PBEsol predicts that CaFeCoC2 in I-4m2 has an energy of formation of -0.19 eV per atom.
HSE06 predicts that zinc replacing vanadium in VTaO<sub>5</sub> in Pnma (1 in 4) has a theoretical gap between filled and empty levels of 0.000 eV, a net spin moment of the cell of 3 μB and a largest spin moment on one atom of 0.944 μB.
r²SCAN gives the RhBaTeO<sub>6</sub> (11-20) surface in P312 (10.5 Å film) an ionization potential of 5.87 eV.
r²SCAN gives a neutral zinc monovacancy in Zn<sub>3</sub>Zr in Pm-3m (32-atom cell) a density of states within about 0.4 eV of the Fermi level of 0.566 states/eV per atom.
r²SCAN predicts that a neutral carbon interstitial in Ga<sub>2</sub>Pt<sub>3</sub>Mg<sub>2</sub> in R-3m (28-atom cell, from the pure elements) has a defect formation energy of 3.61 eV.
r²SCAN predicts that tellurium replacing magnesium (4-fold site) in Mg<sub>2</sub>SiO<sub>4</sub> in Cmc2<sub>1</sub> (1 in 20) (remark: doubtful: the cell isn't fully relaxed) has a substitution energy of 9.60 eV.
PET-MAD-S 1.6 (machine-learned potential) gives the AgKF<sub>3</sub> (100) surface in Pnma (6.2 Å film) a surface energy of 0.28 J/m².
r²SCAN predicts that the Ni<sub>8</sub>P (100) surface in I4/mmm (10.9 Å film) (remark: doubtful) has a work function of 4.39 eV.
PBEsol gives Hg2Al5In3Sb8Te2 in Pm a hole mass (harmonic mean over directions) of 0.082 m_e and an energy of mixing from HgIn4Sb4Te and HgAl4Sb4Te in the R3m structure of 5.032 meV/atom.
PBEsol+D3(BJ) predicts that N substituting for O (next to 3 Bi) in MgBi4O8 in P-1 (1 in 16) (remark: doubtful: it includes the strain energy of another functional's geometry) has a substitution energy of 4.03 eV.
r²SCAN predicts that Ba substituting for Lu (site 2 of 3) in YLuO3 in Cm (1 in 6) has a theoretical widest gap near the Fermi level of 3.666 eV and a theoretical gap between filled and empty levels of 0.652 eV.
PBEsol gives Zn substituting for Mg in Mg2NiCu3 in R-3m (1 in 8) a density of states within about 0.4 eV of the Fermi level of 0.399 states/eV per atom.
HSE06 predicts that the (10-10) surface of La3Pt2CuIn3 in P-62m (6.7 Å film) has a theoretical band gap of 0.00 eV.
PBEsol predicts that the SnInCu<sub>6</sub> (11-20) surface in P-6m2 (5.4 Å film) has a density of states within about 0.2 eV of the Fermi level of 0.360 states/eV per atom.
LDA+U predicts that the AmRbO<sub>2</sub>F<sub>2</sub> (11-20) surface in R-3m (6.3 Å film) has an ionization potential of 5.42 eV.
LDA predicts that Y6AsN2S2 in C2/m has a density of states within about 0.4 eV of the Fermi level of 0.379 states/eV per atom.